Q: What does rSCAN give for Ca5Au4Mg [P4/mmm]?
A: The density of states within about 0.2 eV of the Fermi level is 0.658 states/eV per atom.

Q: What does HISS give for cubic KMnCl3 [Pm-3m, No. 221] (-2% biaxial strain in the (111) plane)?
A: The volume is 24.9 Å³/atom.

Q: What does LDA give for orthorhombic Mg3HfTi2Ag6 [Cmmm, No. 65] (+2% uniaxial strain along [100])?
A: The computed band gap is 0.00 eV.

Task: estimate the r2SCAN result for In4NP2As [I-42m].
Answer: volume 23.4 Å³/atom

Task: estimate the LDA result for tetragonal MnPd5Sb [P4/mmm, No. 123].
Answer: density of states within about 0.2 eV of the Fermi level 0.316 states/eV per atom, spin polarisation near the Fermi level 50.27 %, shear modulus (Hill average) 65.78 GPa, Young's modulus (Hill average) 175.9 GPa, elastic constant C11 238.9 GPa and elastic constant C12 135.2 GPa

Task: estimate the TASK result for orthorhombic Ag2HgSiS2Se2 [Fmm2, No. 42].
Answer: hole mass (harmonic mean over directions) 0.723 m_e

Q: What does HSE06 give for rhombohedral UCo3 [R-3m, No. 166] (+4.5% biaxial strain in the (0001) plane)?
A: The density of states within about 0.4 eV of the Fermi level is 0.845 states/eV per atom.

Q: What does r2SCAN give for Hf3Zr3RuSb2 [P-62m]?
A: The density of states within about 0.2 eV of the Fermi level is 0.870 states/eV per atom.

Task: estimate the PBEsol result for rhombohedral PbCdSTe [R3m, No. 160] (-3% biaxial strain in the (0001) plane).
Answer: energy relative to the unstrained cell 13.34 meV/atom and mean in-plane stress, positive in tension -2.671 GPa

Q: What does HISS give for tetragonal Ni12AlP3 [P4/mmm, No. 123] (+1.6% biaxial strain in the (100) plane, other dimensions held)?
A: The density of states within about 0.4 eV of the Fermi level is 0.369 states/eV per atom, the energy relative to the unstrained cell is 8.175 meV/atom and the mean in-plane stress, positive in tension is 7.604 GPa.

Q: What does LDA give for monoclinic C6Cl4BrNO [P21, No. 4]?
A: The volume is 14.9 Å³/atom.

Task: estimate the PBEsol result for tetragonal ScMnGe [P4/nmm, No. 129].
Answer: bulk modulus 118 GPa

Task: estimate the LDA result for hexagonal AgAl3 [P63/mmc, No. 194] (remark: doubtful: it includes the strain energy of another functional's geometry).
Answer: energy of formation 0.15 eV/atom

Task: estimate the SevenNet-l3i5 (machine-learned potential) result for hexagonal SiW2AlC2 [P63/mmc, No. 194].
Answer: elastic constant C44 37.99 GPa, Poisson's ratio (Hill average) 0.443, longitudinal speed of sound in a polycrystal 5.560 km/s, transverse speed of sound in a polycrystal 1.778 km/s and elastic Debye temperature 264.4 K

Q: What does MGGAC give for Ba2CePuO6 [Fm-3m]?
A: The net moment is 0.40 μB/atom.

Task: estimate the PBEsol+D3 result for monoclinic La4SeS3O4 [Cm, No. 8] (at 4 GPa) (remark: doubtful).
Answer: hole mass (harmonic mean over directions) 0.860 m_e

Task: estimate the rVV10 result for BiPbF7 [P-1].
Answer: lowest optical phonon at the zone centre (negative if imaginary) 31.47 cm⁻¹

Task: estimate the PET-OMAD-S (machine-learned potential) result for TiZrCN [P4/mmm].
Answer: energy of formation -1.44 eV/atom

Q: What does TASK give for rhombohedral LuZn2SbO6 [R3, No. 146]?
A: The mean electron mass is 0.35 m_e.

Q: What does PET-OMat-S+D3(BJ) (machine-learned potential) give for rhombohedral TiSn2S3Se3 [R3, No. 146] (+2% uniaxial strain along [11-20])?
A: The volume is 23.0 Å³/atom.

Q: What does r2SCAN give for orthorhombic Zr2NiSi [Pmmn, No. 59]?
A: The volume is 17.4 Å³/atom.

Task: estimate the HSE06 result for tetragonal Mg2CuAlSe4 [I-4, No. 82] (at 6 GPa).
Answer: computed band gap 3.14 eV

Q: What does r2SCAN+D3(BJ) give for monoclinic C2HgN2Se2 [P21/c, No. 14] (-3% uniaxial strain along [010])?
A: The volume is 21.0 Å³/atom.

Q: What does PBEsol give for monoclinic Sc4As2SbSe [P2/m, No. 10] (+3.6% biaxial strain in the (001) plane, other dimensions held)?
A: The density of states within about 0.2 eV of the Fermi level is 0.319 states/eV per atom, the energy relative to the unstrained cell is 30.66 meV/atom and the mean in-plane stress, positive in tension is 6.160 GPa.

Q: What does r2SCAN+rVV10 give for monoclinic Mo2VTe6 [C2/m, No. 12]?
A: The net moment is 0.22 μB/atom.

Task: estimate the PBEsol result for orthorhombic GaAl7As8 [Pmm2, No. 25].
Answer: hole mass (harmonic mean over directions) 0.210 m_e

Q: What does HSE03 give for Pt2ZnGe2 [P-3m1]?
A: The density of states within about 0.2 eV of the Fermi level is 0.273 states/eV per atom.

Q: What does vdW-DF3-opt1 give for 211 MAX phase V2AlC (+2.25% biaxial strain in the (10-10) plane, other dimensions held)?
A: The density of states within about 0.2 eV of the Fermi level is 0.606 states/eV per atom.

Task: estimate the HISS result for VPtSe2Te2 [Cm] (spins up-up-down).
Answer: density of states within about 0.4 eV of the Fermi level 0.166 states/eV per atom, spin polarisation near the Fermi level 5.68 %, largest spin moment on one atom 1.403 μB and energy relative to the parallel start 32.19 meV per V atom

Task: estimate the HSE06 result for monoclinic MgZn3Cd2S2Se4 [Cm, No. 8].
Answer: computed band gap 2.18 eV

Task: estimate the r2SCAN result for IrB2 [Pmmn].
Answer: lattice constant a 3.154 Å, lattice constant b 4.531 Å, lattice constant c 4.022 Å, density 12.36 g/cm³, mean distance to the nearest neighbour 1.925 Å and shortest distance from Ir to its first shell of neighbours 2.154 Å

Q: What does optB86b-vdW+SOC give for cubic FeRu2Ga [Fm-3m, No. 225] (at 6 GPa)?
A: The net moment is 0.76 μB/atom.